Calculations on triclinic TcReTl2S4 (P1) (temperature: 300) with self-consistent phonons (a learned potential corrected by r2SCAN+rVV10, on DFT's structure as the potential relaxed it when warm) yield a lowest static frequency in the superlattice at 300 K by SCPH in a potential corrected to r2SCAN of 14 cm⁻¹, a static frequency of the softest mode that doubles the cell at 300 K by SCPH in a potential corrected to r2SCAN of 14 cm⁻¹, a static frequency of the lowest optical mode at Γ at 300 K by SCPH in a potential corrected to r2SCAN of 21 cm⁻¹, a static frequency of the lowest optical mode at Γ, if it's polar, at 300 K by SCPH in a potential corrected to r2SCAN of 21 cm⁻¹, an anharmonicity σ at 300 K by SCPH in a potential corrected to r2SCAN+rVV10 of 0.18 and a volume at 300 K by SCPH in a potential corrected to r2SCAN of 23.69 Å³ per atom.